{"formula": "cubic zinc(II) sulfide", "sg": "F4̄3m", "case": "tensile axis ∥ [110], all other σij = 0", "xc": "r2SCAN", "d(Zn–S) of the most stretched bond at tensile strain ε = 27.5% [angstrom]": 2.598, "d(Zn–S) of the most stretched bond at tensile strain ε = 30% [angstrom]": 2.627, "d(Zn–S) of the most stretched bond at tensile strain ε = 32.5% [angstrom]": 2.656}